When an N dangling bond (backed by two Si) near the interface of Si3N4 on the polar faces of GaN (1.8 Å into the amorphous Si3N4 from interface 2, the N face, (000-1), of GaN against Si3N4) is calculated with HSE (remark: one site in one model; shallow levels aren't counted), the stable defect charge at E_F − E_V = 0, with E_V that of GaN is 0.00 e and the charge state with the lowest formation energy for E_F at the CBM of GaN is -1 e.

We ran HSE on C on Ga's site with added H near the interface of Al2O3 on GaN(0001) (1.3 Å into the GaN from interface 1, the Ga face, (0001), of GaN against Al2O3) (remark: one site in one model; shallow levels aren't counted; the passivant doesn't stay bonded at the defect; its depth differs with its charge) and found that its stable defect charge at E_F − E_V = 0, with E_V that of GaN is 2 e and its charge state with the lowest formation energy for E_F at the CBM of GaN is 0.00 e.